First-principles data

| formula | space group | method | result |
|---|---|---|---|
| Ca6Sn2Ge | P-62m | DFT-r2SCAN | computed E<sub>g</sub> (direct) 0.15 eV; computed band gap with SOC 0.00 eV |
| C<sub>12</sub>H<sub>36</sub>AgBiI<sub>12</sub>N<sub>4</sub> | P-1 | r²SCAN+rVV10 | electron mass 2° off the a-axis 0.72 m0; effective electron mass in the b direction 4.0 m0; conduction-band effective mass normal to the (001) plane 14 m0 |
| intermetallic CaPdIn<sub>2</sub> | Cmcm | DFT-r2SCAN | hyperbolic window width 0.00 eV; avg. Im ε<sub>inter</sub> for λ from 800 to 2500 nm 28 |
| Ba3Zn2Sn3 | Cmcm | DFT-r2SCAN | real part of the dielectric function at 633 nm 9.4; imaginary dielectric function ε<sub>2</sub>(633 nm) 25 |